Simulation summary

At the r2SCAN+U level, monoclinic CuCaGe₂O₆ (C2/c, monoclinic) shows a Ge–O nearest-neighbor distance of 1.71 Å, a Cu–O nearest-neighbor distance of 1.95 Å and a Ca–O nearest-neighbor distance of 2.33 Å.